Computed values

According to Meep, on r²SCAN, orthorhombic AgCu6Ga6 (Immm, No. 71) has a WGP extinction ratio at 365 nm of 26.2 dB and an optical transmission through the wire-grid polarizer (WGP) at 365 nm of 72 %. According to Meep, on r²SCAN, double perovskite Ba2FeO6Re has a WGP extinction ratio at 365 nm of 5.4 dB and an optical transmission through the wire-grid polarizer (WGP) at 365 nm of 86 %. At the Meep, on r²SCAN level, orthorhombic AsLaNNi2 (Cmcm, No. 63) shows a WGP extinction ratio at 365 nm of 18.2 dB and an optical transmission through the wire-grid polarizer (WGP) at 365 nm of 65 %. At the Meep, on r²SCAN level, Mg2Au6Ga (P42/mnm) shows a WGP extinction ratio at 365 nm of 18.0 dB and an optical transmission through the wire-grid polarizer (WGP) at 365 nm of 63 %.